DFT results

DFT-PBEsol run on B2 CsAu (remark: doubtful) finished: static dielectric constant = 9.7
DFT-PBEsol run on BaMgSe2O8 (R-3) finished: static dielectric constant = 9.1
DFT-PBEsol run on RbKGeF6 (#156) finished: static dielectric constant = 7.8
DFT-PBEsol run on Cs3RbPd2Se4 (Cm) finished: static dielectric constant = 10.4